Crystal & Symmetry & System & Theory & Lowest optical phonon at the zone centre (negative if imaginary) [cm⁻¹] & Mean electronic relative permittivity & Long-wavelength refractive index (mean over directions) \\
\hline
YInGe2O7 & C2 & -1% biaxial strain in the (001) plane & r2SCAN & 81.48 & 3.434 & 1.853 \\